Computed values

* orthorhombic FeB(100) slab (Cmcm, No. 63), film 4.2 angstroms in thickness: HSE06 computed band-gap energy 0.00 eV [measured: bulk FeB (Pnma): band gap = 0 eV (a metal, no gap)]
* triclinic Ni8Pt2Fe5Mn (P1, No. 1): PBEsol computed band-gap energy 0.00 eV
* tetragonal La2AsSe(001) slab (I41/amd, No. 141), film 6.1 angstroms in thickness: HSE06 computed band-gap energy 0.00 eV
* tetragonal Al4Ni3Pt (I4/mmm, No. 139): HISS computed band-gap energy 0.00 eV
* CrRu2 (C2/m), (100) surface, 13.9 Å film: PBEsol computed band-gap energy 0.00 eV
* monoclinic WBaO4 (P21/m, No. 11): TM computed band-gap energy 2.57 eV
* monoclinic TiLi2O3 (C2/c, No. 15): HSE06 computed band-gap energy 4.08 eV
* CuPd2Zr, (100) surface slab, t_film ≈ 8 Å, surface ∥ parent {110}_tet: r2SCAN computed band-gap energy 0.00 eV